First-principles data

Formula & Space group & System & Functional & Remark & Result \\
\hline
a-In–Ga–Zn–O with cation ratio In:Ga:Zn = 5:1:6 & - & In atom (neighbours O at 2.09, 2.15, 2.21, 2.22, 2.24 and 2.63 Å; nearest metal Zn at 3.13 Å; 5.18 Å from the defect) at an O vacancy holding one H (charge 0; as H on metal; the missing O was bonded to 1 In, 1 Ga and 2 Zn; nearest metals Ga at 1.6 Å, In at 2.0 Å, Zn at 2.6 Å, Zn at 2.7 Å and Zn at 2.7 Å) & LAK on r2SCAN geometries & a learned potential made the glass; it may ionize in a larger cell; this form is never the stable one in HSE06 & site-projected s spin magnetisation (PAW sphere) 0.005 electrons; p spin population ρ$_{p}$ inside the atom's PAW sphere 0.002 electrons; d spin density integrated over the atom's PAW sphere 0.001 electrons \\
3C-SiC & F-43m & Cu on Si's site, 3C polytype, charge +1, spin 1, about C3v symmetry, nucleus: C with 3 Si at 1.87 to 1.89 Å and 1 Cu at 2.00 Å, 2.0 Å from the atom with the most spin, mean of 3 alike & r2SCAN on HSE06 geometries & - & net spin within the atom's Voronoi cell 0.343 electrons \\
V_O complex with 2 N replacing 2 neighboring O, near the a-Al$_{2}$O$_{3}$/a-InGaZnO$_{4}$ interface & - & distance from interface 1 into the amorphous Al$_{2}$O$_{3}$: 0.6 Å & HSE & one site in one model; involves a charge at which two N have bonded as N2 or its anion; the defect moves or rebonds away from this site & total spin magnetisation in charge state +5 1 Bohr magnetons; largest Hirshfeld atomic magnetic moment, on N, in charge state +5 0.42 Bohr magnetons \\
the second transition state in the aqueous cleavage of the Si-C bond of SiF3-CH2Si(OH)3 (a cluster model of SiC or SiCO) by HF2⁻ & - & 3 further explicit waters, etchant at 1 mol/L, associative path; at this point: Si-F forms and H transfer & ωB97M-V/SMD//B3LYP-D4 & - & WBI(Si–C_leaving) 0.72; IAO net charge q(Si) of the central atom 1.93 e; charge of the departing C atom in the intrinsic atomic orbital basis -1.18 e; Si-F Wiberg bond order (forming bond) 0.14 \\
substitutional platinum on an molybdenum site in a-MoN & - & mean across local environments, one per site & PBEsol on r2SCAN geometries & not checked against measurements; a learned potential made the glass & energy of substitution with Pt and Mo chemical potentials taken from the bulk elements 2.50 eV \\
bare hexagonal La$_{2}$O$_{3}$(0001) surface & - & F atom (bonded to 3 La of the surface; F-surface La 2.46 to 2.59 Å) of reacted XeF2 (split into Xe (on La) and 2 × F (on La)), adsorbed at an areal density of 0.83/nm² & PBEsol ΔSCF on r2SCAN+rVV10 geometries & not checked against measurements; other products may be lower; a little less sure, as it converged slowly & F 1s XPS chemical shift referenced to the F atom bonded to Xe in the free XeF$_{2}$ molecule -2.40 eV \\
interstitial N in the Ru(10$\bar{1}$1) subsurface & - & 1.5 N atoms/nm², lowest-energy site 2.15–4.3 Å below the surface & rev-vdW-DF2 & - & lowest of the three vibrational frequencies of N (host atoms fixed) 424 1/cm; middle of three vibrational eigenfrequencies with only the N atom free to move 535 1/cm; ν$_{max}$(N) (highest of 3 modes, fixed host) 535 1/cm \\
Ga_Si point defect close to the interface of amorphous SiO$_{2}$ on amorphous InGaZnO$_{4}$ & - & 4-coordinated site (all O) in amorphous SiO$_{2}$, 5.7 Å away from interface 2 & HISS & one site in one model; shallow levels aren't counted & stable charge state at the VBM of amorphous InGaZnO$_{4}$ 1 e; defect charge state with the Fermi level at the conduction band edge of amorphous InGaZnO$_{4}$ -1 e \\
amorphous-phase In$_{2}$O$_{3}$ & - & In atom (bonded to 6 O; 3.56 Å from the defect) at an O vacancy with one H 2.8 Å away (charge -1; as H on metal; the missing O was bonded to 4 In; the metals nearest to the vacant site are In at 1.8 Å, In at 2.1 Å, In at 2.1 Å, In at 2.6 Å and In at 3.7 Å) & HSE06 on r2SCAN geometries & such values missed their lab check, which had only other elements; a learned potential made the glass; it may ionize in a larger cell; metals trap two of the electrons, and in HSE06 such forms are almost never as stable as charge +1; the sign means little, as η is near 1 & ¹¹⁵In quadrupolar coupling constant C_Q 138 MHz \\
monoclinic ZrO$_{2}$ & P2$_{1}$/c & hydrogen in an interstitial position paired with magnesium replacing zirconium, charge 0, spin 1/2, about C1 symmetry, nucleus: Zr with 7 O at 2.08 to 2.19 Å, 2.08 Å from the atom with the most spin & DD-PBE0 on HSE06 geometries & this charge is never the stable one; the isotropic part is numerically unsure by about 3 MHz; the isotropic part lacks core polarization & isotropic component of the ⁹¹Zr hyperfine tensor 12.9 MHz \\
bare MgO(100) & - & reaction MgCl2* + PEt3(g) → MgCl2(PEt3)* at a top Mg atom (originally bonded to 5 O), 1.41 nm² cell & RPBE//r2SCAN+rVV10 & not checked against measurements; a state may be metastable & ΔE of ligand uptake 0.31 eV \\
the gas-phase ion-pair formation e⁻ + ScCl2(NHtBu) → ScCl(NHtBu)⁺ + Cl⁻ + e⁻ & - & - & ωB97M-V//ωB97X-D3(BJ) & not checked against measurements & 0 K thermochemical threshold energy 7.53 eV \\
Re & P6$_{3}$/mmc & freestanding 1.19 nm thick membrane with (10$\bar{1}$0) surface orientation, made, 10 atomic layers, both surfaces Re-terminated and cleaved 0.80 Å above the next layer, T = 300 K, transport along [1$\bar{2}$10] & PBEsol + non-self-consistent spin-orbit coupling on rescaled r2SCAN geometries & not checked against measurements & width-normalised Sharvin conductance G$_{Sh}$/W 15.0 G₀/nm; specific ballistic conductance G$_{b}$/A 0.977 ×10¹⁵ S/m²; Sharvin conductance per unit area relative to the bulk value 1.01; (σ/τ)/(σ/τ)_bulk at equal constant τ 0.798 \\
Si(110) with a monolayer of H (one on each outermost Si atom) & - & etch step (*Si)(*SiH)2SiH + NF2(g) → (*Si)(*SiH)2Si• + NHF2(g) (NF2• taking H), in-plane cell area of 1.25 nm² & r2SCAN+rVV10 & - & out-of-plane dipole change per cell at the transition state (relative to the surface before reaction, positive outwards) -0.21 e Å; Hirshfeld (stockholder) charge of the reacting silicon atom in the activated complex 0.04 e; Hirshfeld (stockholder) charge of the reacting hydrogen atom in the activated complex -0.03 e; Hirshfeld (stockholder) charge of the reacting nitrogen atom in the activated complex 0.10 e; Δμ$_{⊥}$ per cell (outward positive, post-step minus pre-step surface, any gas product gone) -0.01 e Å \\
shorted Hf$_{0.5}$Zr$_{0.5}$O$_{2}$-based FeCAP (Pca21 phase, (111) orientation) with Rh(111) electrodes & - & 6 cation planes thick, ordered alloy, fcc Rh strained to fit the film, abrupt single-domain model, polarization counted from cubic fluorite, with 1/2 H added for each outermost cation at its top interface, polarized away from the top interface & RPBE on r2SCAN+rVV10 geometries & not checked against measurements & electric field in the film perpendicular to the interfaces (positive in the polarisation direction) 0.1 MV/cm \\
zincblende GaAs & - & oxygen replacing arsenic paired with nitrogen replacing arsenic, charge 0, spin 1/2, about Cs symmetry, nucleus: As with 4 Ga at 2.44 to 2.55 Å, 2.55 Å from the atom with the most spin, mean of 2 alike & PBEsol on HSE06 geometries & this charge is never the stable one & C$_{Q}$(⁷⁵As) 31.1 MHz; net spin within the atom's Voronoi cell 0.067 electrons \\